{"formula": "PbSSeZn", "sg": "Pmm2", "xc": "HSE06@PBE", "computed bandgap energy [eV]": 0.49}
{"formula": "Os6GeAs", "sg": "R-3m", "xc": "PET-OMat-S (machine-learned potential)", "remark": "without LO-TO splitting", "highest Γ-point phonon frequency [cm^-1]": 269}
{"formula": "Hg3SnS2Te2", "sg": "P4/mmm", "xc": "DFT-PBEsol", "density of states within about 0.2 eV of the Fermi energy [states/eV per atom]": 0.376}
{"formula": "InN2Y", "sg": "P-3m1", "case": "at 6 GPa", "xc": "PET-OMat-S (machine-learned potential)", "cell volume per atom [Å3/atom]": 13.4}